{"formula": "VN", "sg": "P-6m2", "case": "dissolved Zn, rich limits set by the pure elements or spontaneous vacancies, ignoring other compounds", "xc": "PBEsol on r2SCAN geometries", "remark": "the same calculation in r2SCAN missed its lab check; a structure wasn't relaxed in its final electronic state; this route is in doubt", "equilibrium activation energy Q for diffusion via V vacancies in the V-rich limit, measured from its lowest-energy site [eV]": 7.06, "equilibrium activation energy Q for diffusion via N vacancies in the V-rich limit, measured from its lowest-energy site [eV]": 5.34, "equilibrium activation energy Q for diffusion via V vacancies in the N-rich limit, measured from its lowest-energy site [eV]": 4.31, "Q (V_N mechanism, equilibrium, N-rich, from the most stable site) [eV]": 13.62}